DFT results

native oxide of Co metal (wurtzite CoO(0001) model, 5.7 bridging OH groups per nm²), reaction O-H* + MoO2Cl2 → O-MoO2Cl* + HCl at a full inhibitor layer of butylphosphonic acid (bound by BuPO3H2 → PC4H10O3* + H*; 2.8 per nm²), supercell area of 1.40 nm²
functional: HSE06-D3(BJ)//r2SCAN+rVV10
remark: not checked against measurements; other bonds change too
adsorbed-product state energy with respect to the isolated reactants: -0.51 eV
ΔE<sub>rxn</sub> (separated reactants → separated products): -0.07 eV

clean Cu(111), reaction Ir(MeCp)(chd) → C12H14Ir* + H* (by C-H scission; Ir(MeCp)(chd) = (1,3-cyclohexadiene)(methylcyclopentadienyl)iridium) at a full inhibitor layer of aniline (bound by aniline → C6H6N* + ½ H2; 5.4 per nm²), supercell area of 1.48 nm²
functional: r2SCAN+rVV10
remark: not checked against measurements; a surface atom is drawn up, over an unknown barrier; from a constrained structure, not a true saddle
E<sub>TS</sub> relative to the separated reactants: 2.57 eV
activation energy E<sub>a</sub> referenced to the adsorbed state: 3.08 eV
shift of the transition-state energy by the inhibitor, inhibited less uninhibited surface, each at its best site: 2.45 eV